Calculated properties

At the DFT-r2SCAN level, ZnScGaO4 in P2/m shows a volume per atom of 11.3 Å^3/atom.

At the r2SCAN+U+rVV10 level, Cu10Al11SiO23F in Pm shows a volume per atom of 9.8 Å^3/atom.